Simulation summary

Q: What does rev-vdW-DF2 give for a bilayer of α-In2Se3-type Ga2S3 (fourfold side up) on α-In2Se3-type Ga2S3 (fourfold side down) in AbBcA AbCcA stacking (anion positions in capital letters, lowest atomic plane first) (remark: not checked against measurements; sensitive to the choice of valence shells)?
A: The energy relative to AbBcA BcAaB stacking is 76.36 meV per unit cell and the interlayer gap Δz between the interfacial atomic planes is 3.724 Å.

Q: What does DFT-r2SCAN give for an O atom (bonded to 2 In, 1 Ga and 1 Zn; 3.18 Å from the defect) at an O vacancy (charge 0; the missing O was bonded to 1 Ga and 3 Zn; nearest metals Zn at 1.5 Å, Ga at 1.6 Å, Zn at 2.2 Å, Zn at 2.6 Å and Zn at 2.8 Å) in amorphous In-Ga-Zn oxide (In:Ga:Zn = 1:1:4) (remark: not checked against measurements; a learned potential made the glass; includes a lasting rearrangement of the glass; with the core hole its sign may differ)?
A: The initial-state oxygen 1s core-electron binding energy minus its mean value in the film without defects is 0.18 eV and the initial-state O 1s core-level binding energy shift relative to the same atom in the defect-free structure is -0.42 eV.

Task: estimate the CCSD(T)//ωB97X-D3(BJ) result for dissociative ionization of gaseous SnH2(NH3) into SnH(NH3) + H⁺ + 2 e⁻ by electron impact (remark: not checked against measurements).
Answer: minimum energy thermochemically required for the reaction at 0 K 16.37 eV

Task: estimate the RPBE result for Al self-diffusion in bulk fcc Al (remark: the same calculation in r2SCAN missed its lab check).
Answer: migration barrier of the Al vacancy 0.60 eV and migration barrier of the Al self-interstitial 0.11 eV